Crystal & Theory & Remark & Dissociation energy at 0 K [eV] \\
\hline
the gas-phase dissociation SeHCl⁻ → SeH + Cl⁻ & ωB97M-V//ωB97X-D3(BJ) & not checked against measurements & 0.60 \\
F⁻ + HfH dissociation channel of isolated HfHF⁻ & ωB97M-V//ωB97X-D3(BJ) & not checked against measurements & 4.08 \\